Simulation summary

As2Se3 in the amorphous state, reaction As-Se + NH3 → As-NH2 + H-Se of one molecule with one As-Se bond, one representative site, d(As–Se) = 2.41 Å, ∠As–Se–As = 94°, attacked As bound to 3 Se, leaving Se to 2 As | r2SCAN+rVV10 (remark: a learned potential made the glass) | zero-point correction to the reaction energy (from the free gas and the empty glass) -0.03 eV
(111) face of bare nickel, ordered monolayer of the phosphonic acid C11H25O3P (R-PO(OH)2 → RPO3H* + ½ H2, R = undecyl), surface density 3.21 molecules per nm², 1 in each cell | rev-vdW-DF2 (remark: this kind of calculation missed its lab check) | monolayer thickness (from the uncoated surface's top atom to the molecules', not counting H) 11.2 Å